r2SCAN ΔSCF on r2SCAN+rVV10 geometries predicts that a Si atom (in C4H10O2Si; bonded to 2 O, and to 2 O of the surface) of the adsorbed product of the step O-H* + O-Si(OEt)3* → (O)2Si(OEt)2* + EtOH (earlier: Si(OEt)4 binds at O-H and loses OEt as EtOH) on amorphous SiO2 with 4.1 OH per nm² (coverage 0.69 per nm²) (remark: its lab check passed, but had no case like this; one small patch, and a learned potential made the glass; the surface is metastable, as it has a lower form; the product may have lower forms) has a core-level Si 2p3/2 binding energy (from the vacuum level of the adsorbate-free surface, calibrated to one measured line) of 108.60 eV, a core-level Si 2p3/2 binding-energy shift (relative to the substrate's own line) of -0.26 eV, an initial-state part of the Si 2p3/2 shift (relative to the substrate's own line) of -0.39 eV and a final-state (screening) part of the Si 2p3/2 shift (relative to the substrate's own line) of 0.13 eV.
RPBE ΔSCF on r2SCAN+rVV10 geometries predicts that a surface Si atom (bonded to H, 3 Co and 3 Si, and to Si of the adsorbate; 0.1 Å below the adsorbate-free surface's top heavy atom) beside reacted Si2H6 (split into SiH3 (on Co) and SiH3 (on Co and Si)) on CoSi₂(111) (bare, Si-Co-Si termination) (coverage 0.91 per nm²) (remark: its lab check passed, but had no case like this; other products may be lower) has a core-level Si 2p3/2 binding energy (from the Fermi level, calibrated to one measured line) of 99.51 eV and a core-level Si 2p3/2 binding-energy shift (relative to the substrate's own line) of 0.02 eV.
HSE06 ΔSCF on r2SCAN+rVV10 geometries gives a surface Si atom (bonded to 3 Si, and to O of the adsorbate; 0.4 Å below the adsorbate-free surface's top heavy atom) beside reacted W(CO)6 (split into C5O5W (on Si) and CO (on Si)) on bare Si(100) p(2×2) surface with tilted dimers (coverage 0.85 per nm²) (remark: its lab check passed, but had no case like this; other products may be lower) a core-level Si 2p3/2 binding energy (from the vacuum level of the adsorbate-free surface, calibrated to one measured line) of 105.31 eV and a core-level Si 2p3/2 binding-energy shift (relative to the substrate's own line) of 1.02 eV.
HSE06 ΔSCF on r2SCAN+rVV10 geometries gives a surface Si atom (bonded to 4 N; 3.6 Å below the adsorbate-free surface's top heavy atom) beside intact adsorbed RuO4 on non-crystalline Si₃N₄ functionalized with NH₂ at 4.3 groups/nm² and NH at 4.3 groups/nm² (coverage 0.86 per nm²) (remark: its lab check passed, but had no case like this; one small patch, and a learned potential made the glass; the surface is metastable, as it has a lower form; a bond of the surface opens) a core-level Si 2p3/2 binding energy (from the vacuum level of the adsorbate-free surface, calibrated to one measured line) of 105.46 eV and a core-level Si 2p3/2 binding-energy shift (relative to the substrate's own line) of 0.20 eV.
PBEsol ΔSCF on r2SCAN+rVV10 geometries predicts that a surface Si atom (bonded to 4 Ni and Si, and to B of the adsorbate; 0.1 Å above the adsorbate-free surface's top heavy atom) beside reacted B2H6 (split into B2H5 (on Ni and Si) and H (on Si)) on bare NiSi(010), in the setting Pnma, whose b is the shortest axis (coverage 0.89 per nm²) (remark: its lab check passed, but had no case like this; the thin slab distorts; the surface is metastable, as it has a lower form; other products may be lower) has a core-level Si 2p3/2 binding energy (from the Fermi level, calibrated to one measured line) of 99.34 eV and a core-level Si 2p3/2 binding-energy shift (relative to the substrate's own line) of -0.43 eV.
PBEsol ΔSCF on r2SCAN+rVV10 geometries predicts that a surface Si atom (bonded to H and 2 C, and to O of the adsorbate; 0.3 Å above the adsorbate-free surface's top heavy atom) beside adsorbed atomic O on H/4H-SiC(0001) (1 ML, atop Si) (coverage 1.02 per nm²) (remark: at best metastable, as a reacted form is lower; a bond of the surface opens) has a core-level Si 2p3/2 binding energy (from the vacuum level of the adsorbate-free surface, calibrated to one measured line) of 105.64 eV and a core-level Si 2p3/2 binding-energy shift (relative to the substrate's own line) of 0.06 eV.